Calculated properties

formula	space group	theory	remark	top optical phonon [cm-1]
potassium sodium silver chloride KNaAg2Cl4	#65	r2SCAN	without LO-TO splitting	229
Na3TaO4 (sodium orthotantalate)	#12	r2SCAN	without LO-TO splitting	779